Calculated properties

| Formula | Space group | Theory | Remark | Highest zone-center phonon [cm⁻¹] |
|---|---|---|---|---|
| WTi₃Si₈ | Cm | PET-OMat-S (machine-learned potential) | without LO-TO splitting | 441 |
| BiLi₃ | P6₃/mmc | MACE-MPA-0 (machine-learned potential) | without LO-TO splitting | 368 |